DFT results

* Ru [Fm-3m, #225], under uniaxial tension along [210], all other stress components relaxed: r2SCAN (remark: past the first instability in r2SCAN) shortest Ru-Ru distance (among the unstrained crystal's neighbours, at the highest stress) 2.62 Å, longest Ru-Ru distance (among the unstrained crystal's neighbours, at the highest stress) 3.05 Å